Calculated properties

Crystal, Symmetry, Case, Method, Remark, Result
an O vacancy with added 2 H near the interface of SiO2 on Si0.5Ge0.5(001) strained to Si, -, 0.3 Å into the Si0.5Ge0.5 from interface 1, r2SCAN, one site in one model; not checked against measurements, binding energy (positive if bound) relative to 2 separate atoms of interstitial H 8.4 Å into the Si0.5Ge0.5 (Fermi level at the VBM of Si0.5Ge0.5) 3.45 eV; binding energy (positive if bound) relative to 2 separate atoms of interstitial H 8.4 Å into the Si0.5Ge0.5 (Fermi level at mid-gap of Si0.5Ge0.5) 3.20 eV; binding energy (positive if bound) relative to 2 separate atoms of interstitial H 8.4 Å into the Si0.5Ge0.5 (Fermi level at the CBM of Si0.5Ge0.5) 2.78 eV
"hydroxylated monoclinic ZrO2(-111), with 4.5 bridging OH per nm²", -, "C atom (bonded to 2 H, O and C) of intact adsorbed BuOH, coverage 0.75 per nm²", r2SCAN+rVV10, a bond of the surface opens, internuclear distance of the carbon-hydrogen bond 1.09 Å; internuclear distance of the carbon-oxygen bond 1.43 Å; r(C-C) 1.52 Å; height z (z = 0 at the top heavy atom of the adsorbate-free surface) 1.3 Å
"Si(100)-(2×1), with one H on each dimer atom", -, "reaction Si-H* + Ta(OEt)5 → Si-Ta(OEt)4* + EtOH (ligand exchange on a hydrogen-ended surface), 1.18 nm² cell", r2SCAN+rVV10, not checked against measurements, overall energy barrier including desorption (largest rise from any state to a subsequent one) 1.27 eV
individual Fe adatom on a bare (-111)-oriented monoclinic HfO2 substrate, -, -, r2SCAN+rVV10, "this method missed its lab check on barriers; the adatom is metastable, as it's lower once it enters or rearranges the surface; it may sink or react before it hops; functionals disagree on its spin", adatom migration barrier for hopping in the most favourable direction 0.946 eV; hopping diffusion barrier E_hop along the next-easiest direction after the easiest 0.963 eV
single rhodium adatom supported on monolayer HfS2 in the 1T phase, -, -, PBEsol, the same calculation in r2SCAN+rVV10 missed its lab check on barriers, adatom migration barrier for hopping in the most favourable direction 0.945 eV
β-Si3N4 (0001) facet functionalized with NH2 at 6.0/nm² and NH at 6.0/nm², -, "O atom (in C5H4F3O2, which has no bond to the surface; bonded to C; accepting 2 H bonds from N; one of 2 alike) of reacted trifluoroacetylacetone (enol) (split into C5H4F3O2 (with no bond to the surface) and H (on N)), coverage 0.67 per nm²", PBEsol ΔSCF on r2SCAN+rVV10 geometries, "its lab check passed, but had no case like this; other products may be lower", "EB(O 1s) (adsorbate-free surface E_vac = 0, calibrated to one experimental line) 535.08 eV"
AlN(10-10) passivated with one OH group on every outermost Al and one H atom on every outermost N, -, "band of the Al-O stretch of OH bonded to Al (mixed with the motion of the slab's own bonds; 2 modes per cell) at the reacting site after the step O-H* + SiMe3(NMe2) → O-SiMe3* + HNMe2, 0.9 nm² cell", PBEsol, the product may have lower forms, average length of the bonds undergoing the stretching vibration 1.747 Å
V_O+SH near the interface of amorphous SiO2 on amorphous InGaZnO4, -, 1.3 Å into the amorphous InGaZnO4 from interface 1, HSE06, one site in one model; a lower structure may be missing; the passivant doesn't stay bonded at the defect; includes a wider rearrangement of the stack; not checked against measurements, "SH binding energy (positive = bound) vs. the free radical, charge state +2 before and after 1.28 eV; Eb(SH) (free-radical reference, EF = E_CBM of a-InGaZnO4, positive if bound) 2.92 eV"
amorphous In-Zn-O with In:Zn = 2:1, -, "Zn atom (bonded to 4 O at 1.94 to 2.00 Å), defect-free, quenched sample 7", r2SCAN with semicore states, "such values missed their lab check; a learned potential made the glass; the sign means little, as η is near 1", QCC C_Q for Zn-67 16.0 MHz
α-quartz silica, "P3221, no. 154", "tin-vacancy pair (Sn_Si–V_O), in its lowest form at each charge", r2SCAN, not checked against measurements, "lowest eigenvalue of the elastic dipole tensor in charge state 0 (positive for lattice expansion) -4.2 eV; P2 (q = 0), elastic dipole tensor eigenvalue with P1 ≤ P2 ≤ P3 (positive for expansion) 2.3 eV; largest principal value of the elastic dipole tensor in charge state 0 (positive for lattice expansion) 4.4 eV"
Nb in place of one Ni atom in the top plane of the ferromagnetic Ni(111) surface, -, -, r2SCAN+rVV10 on rescaled rev-vdW-DF2 geometries, the same calculation in rev-vdW-DF2 missed its lab check on pure metals, substitution energy of Nb for Ni relative to solid Nb and ferromagnetic bulk Ni -0.21 eV; energy of segregation from the corresponding site 4.0 Å deep to this site (negative if favorable) 0.09 eV
"Hf0.5Zr0.5O2:Ce (Pca2₁, Ce on 6.25% of cation sites)", -, "(001) film at +3% biaxial strain, one quasi-random Hf15Zr15Ce2O64 cell, uniform polarization reversal with the polar and spacer layers swapping roles", r2SCAN+rVV10, not checked against measurements, "relative energy of the reversed state (initial state = 0, dopants not redistributed) -0.2 meV per formula unit; ½ΔP on switching, c-axis component 38.5 μC cm⁻²"
GaN (gallium nitride), -, "lithium-scandium pair (Li_Ga–Sc_Ga), charge 0, spin 1, about Cs symmetry, nucleus: Ga with 4 N at 1.89 to 1.97 Å, 3.29 Å from the atom with the most spin, mean of 2 alike", DD-PBE0 on HSE06 geometries, -, nuclear quadrupole coupling constant (NQCC) of gallium-69 -14.0 MHz; spin density integrated over the atom's Voronoi cell -0.001 electrons
"amorphous multicomponent oxide with In, Ga and Zn cations in a mole ratio of 3:1:1", -, "O atom (bonded to 2 In and 1 Zn; 3.60 Å from the defect) at an O vacancy holding one H (charge -1; as H on metal; the missing O was bonded to 2 In, 1 Ga and 1 Zn; nearest metals Zn at 2.0 Å, Ga at 2.1 Å, In at 2.3 Å, In at 2.5 Å and In at 3.2 Å)", r2SCAN, "not checked against measurements; a learned potential made the glass; it may ionize in a larger cell; metals trap two of the electrons, and in HSE06 such forms are almost never as stable as charge +1; without the cell's charged background, about 0.2 eV higher per unit of positive charge; with the core hole its sign may differ", "O 1s binding energy shift in the initial-state approximation, relative to the O mean in the pristine film -0.71 eV; initial-state O 1s core-level binding energy shift relative to the same atom in the defect-free structure -0.12 eV"
P21/c monoclinic phase of Hf0.75Zr0.25O2 with Mg dopants at 3.12% of cation sites and charge-neutralizing O vacancies at 1.56% of sites, -, "stress-free, one quasi-random Hf23Zr8MgO63 cell", HSE06 on r2SCAN+rVV10 geometries, not checked against measurements, "HOMO energy relative to the polar Pca2_1 phase, anion-aligned 0.02 eV; conduction-band-minimum shift from the polar Pca21 phase's value, anion-aligned 0.00 eV"
GaP (gallium phosphide), -, "vacancy-hydrogen pair (V_Ga–H_i), charge -1, spin 1/2, about Cs symmetry, nucleus: Ga with 4 P at 2.35 to 2.38 Å, 2.35 Å from the atom with the most spin, mean of 2 alike", HSE06, the isotropic part lacks core polarization, gallium-69 hyperfine parameter along the principal axis of weakest coupling -35.7 MHz; gallium-69 hyperfine parameter along the principal axis of second-strongest coupling -44.3 MHz; ⁶⁹Ga A-tensor eigenvalue of largest magnitude -47.7 MHz
4-layer GaSe with stacking sequence AbbA-BccB-CaaC-AccA, -, "sites lettered from the bottom, anions in capitals", rev-vdW-DF2 with spin-orbit coupling, not checked against measurements, average electrostatic potential at the atoms of layer 2 relative to those of layer 1 (layers numbered from the bottom) -12.0 mV; average electrostatic potential at the atoms of layer 3 relative to those of layer 2 (layers numbered from the bottom) -24.6 mV; average electrostatic potential at the atoms of layer 4 relative to those of layer 3 (layers numbered from the bottom) -11.2 mV
TiSi, Pnma, "Ag migration by the vacancy mechanism, on Si's site, paired with a vacancy of Si, axes b < c < a", optB86b-vdW on r2SCAN geometries, not checked against measurements, solute–vacancy binding enthalpy at 0 K (positive when the pair is bound) 0.05 eV
gaseous Co(vtms)(CO)(NO), -, name: carbonyl(nitrosyl)(vinyltrimethylsilane)cobalt, G0W0@ωB97X-D3(BJ)//ωB97X-D3(BJ), not checked against measurements; spin-contaminated, "binding energy of the occupied level numbered 7 from the HOMO, degenerate sets counted once 10.5 eV; binding energy of the occupied level numbered 8 from the HOMO, degenerate sets counted once 10.6 eV; binding energy of the occupied level numbered 9 from the HOMO, degenerate sets counted once 10.8 eV; binding energy of the occupied level numbered 10 from the HOMO, degenerate sets counted once 11.0 eV; binding energy of the occupied level numbered 11 from the HOMO, degenerate sets counted once 11.0 eV; binding energy of the occupied level numbered 12 from the HOMO, degenerate sets counted once 11.4 eV"
reaction Cu(P(CH3)3)(Cp)* → Cu(cyclo[CCHCHCHCH])(P(CH3)3)* + H* on Al-terminated θ-CuAl2(001) precovered with 3.3 (Cp) per nm², -, 1.83 nm² cell, harmonic transition-state theory on RPBE//rev-vdW-DF2, "the surface itself rearranges; the layer rearranges into a higher form than its reference, and a lower one may exist; the search may have missed a lower arrangement of the layer; may be too fast, as any rise to the separated fragments isn't counted; the reactant is unbound in this method, so this means little", log10 of the rate constant of the forward reaction in s⁻¹ at 200 °C -11.6; log10 of the rate constant of the forward reaction in s⁻¹ at 300 °C -7.6; log10 of the rate constant of the forward reaction in s⁻¹ at 400 °C -4.8
Cu (copper), "Fm-3m, no. 225", "isolated 3.1 nm thick (111) slab, 15 atomic layers, with 9 O atoms/nm² adsorbed in an ordered layer on the top face", r2SCAN, "magnetic here, unlike the bulk, perhaps spuriously", adsorption height of O relative to the highest film atom 1.01 Å; d_min(O_ads–Cu) 1.85 Å
H interstitial near the interfaces of a HfO2/SiO2/Si(001) gate stack, -, "1.3 Å into the amorphous SiO2 from interface 1, the upper (001) face of Si against SiO2, bonded to 1 Si at charge +1, bonded to 1 Si at charge -1", HSE06, one site in one model; its rebonding leaves an atom further out short of a bond, "net spin moment, q = 0 1 μB; nearest-neighbour distance of the H atom (H–Si), q = 0 1.477 Å; IAO partial charge on H (charge state 0) -0.16 e; Hirshfeld spin population of the most spin-polarized atom, Si, charge state 0 0.48 μB"
amorphous In-Zn oxide (In:Zn = 1:1), -, "O atom (bonded to 2 In and 1 Zn; 1.82 Å from the defect) at interstitial H (charge -1; as a hydroxyl; nearest metals Zn at 2.5 Å, Zn at 2.6 Å, Zn at 2.7 Å, In at 2.9 Å and Zn at 3.2 Å)", r2SCAN, "such values missed their lab check; a learned potential made the glass; it may ionize in a larger cell; metals trap two of the electrons, and in HSE06 such forms are almost never as stable as charge +1", ¹⁷O quadrupolar coupling constant C_Q 3.27 MHz; quadrupolar asymmetry 0.10
rhombohedral BTO, -, substitutional molybdenum impurity at the titanium site (Mo_Ti), DD-RSH-CAM, a charge may not be stable; less sure for a partly filled d or f shell; the carriers may be the host's own, (2-/-) charge transition level above the VBM 3.71 eV; (2-/-) charge transition level below the CBM 1.48 eV
non-crystalline WO3, -, "reaction W-O + H2 → W-H + H-O of one molecule with one W-O bond, at one 1.7 Å bond picked for a low product, with the attacked W bonded to 4 O, and the leaving O to 1 W", r2SCAN+rVV10, "this method missed its lab check on reaction energies; a learned potential made the glass; other bonds change too; its cells are open ones, with large voids; the search is unsure in glasses with a metal; reducing the cations instead may be far more favourable; the attacked bond doesn't fully break", "energy of reaction from the separated gas molecule and glass, negative when energetically favored -0.21 eV"
Al7GaN8, "Cm, no. 8", "substitutional selenium impurity at the nitrogen site (Se_N), an ordered alloy, on the 4b site with 3 Al + 1 Ga neighbours at a mean 1.90 Å", DD-RSH-CAM, a lower state may be missing; a further charge may be stable; this method missed its lab check, "maximum stable charge state, q_max 1 e; lowest stable charge state -1 e"
NbC (niobium monocarbide), "Fm-3m, no. 225", "vacancy-mediated migration of silicon, on C's site, paired with a vacancy of C, rich limits set by the pure elements or spontaneous vacancies, ignoring other compounds", r2SCAN, this method missed its lab check; diffusion in real samples may be far faster, Q with thermal equilibrium vacancies (Nb-rich limit) 2.39 eV; Q with thermal equilibrium vacancies (C-rich limit) 2.45 eV
"bare Ge(100), with buckled dimers (p(2×2))", -, "N atom (in C8H24N4Ta; bonded to 2 C and Ta, and to Ge of the surface) of the adsorbed product of the step Ta(NMe2)5 → Ta(NMe2)4* + NMe2*, coverage 0.78 per nm²", r2SCAN on r2SCAN+rVV10 geometries, the product may have lower forms, "ground-state partial charge on N from Bader analysis -1.28 e; net Bader charge of the core-ionized nitrogen atom, core-hole charge included -1.21 e; screening electrons gained by the adsorbate with the core hole (Bader count, which overstates charge transfer) 0.35"
gas-phase dissociative electron attachment e⁻ + As(OH)(OiPr)2 → As(OiPr)2⁻ + OH, -, -, B2GP-PLYP-D3(BJ)//ωB97X-D3(BJ), not checked against measurements, 0 K thermochemical limit for the reaction 2.91 eV
bond-breaking step that turns adsorbed CH3 into adsorbed CH2 plus hydrogen adatom on Si/Ti-terminated Ti5Si3(0001), -, -, harmonic transition-state theory on optB88-vdW//rev-vdW-DF2, the same calculation in rev-vdW-DF2 missed its lab check on barriers; the program warned about an electronic state, "log10 of the rate constant of the forward reaction in s⁻¹ at 200 °C 2.8; log10 of the rate constant of the forward reaction in s⁻¹ at 300 °C 4.7; log10 of the rate constant of the forward reaction in s⁻¹ at 400 °C 6.1; lg(k_rev/s⁻¹) at 300 °C, site-normalised, unit coverages -2.1"
"HfO2 (monoclinic, (010) orientation) between TiN(001) electrode layers", -, "O atom (bonded to 1 Mg at 1.92 Å, 1 Hf at 1.95 Å and 1 Ti at 1.96 Å; bonded to the added Mg; 2.0 Å into the monoclinic HfO2(010) from the electrode's outer plane) at Mg on Hf's site (3.2 Å into the monoclinic HfO2(010) from the electrode's outer plane) in a stack", r2SCAN ΔSCF, "atoms' shifts narrowly missed their lab check; one small model of the interface; the stack has a lower, rebuilt form; the shift's zero is unsure by a few tenths of an eV", "O 1s BE shift (zero at the mean line of defect-free monoclinic HfO2(010), 3–5.5 Å from the metal) -1.10 eV"
reaction NiCl2* + Si* → NiCl* + SiCl* on Ni-terminated δ-Ni2Si(100) (axes b < a < c) precovered with 13.4 Si per nm², -, 1.05 nm² cell, harmonic transition-state theory on r2SCAN+rVV10//rev-vdW-DF2, "the same calculation in rev-vdW-DF2 missed its lab check on clean surfaces' barriers; the surface itself rearranges; it may split as it lands; the barrier may be too low, as DFT didn't follow the whole path; may be too fast, as any rise to the separated fragments isn't counted", "log10 of the forward rate constant in s⁻¹ at 200 °C, per site at unit coverages 8.4; log10 of the forward rate constant in s⁻¹ at 300 °C, per site at unit coverages 9.1; log10 of the forward rate constant in s⁻¹ at 400 °C, per site at unit coverages 9.5"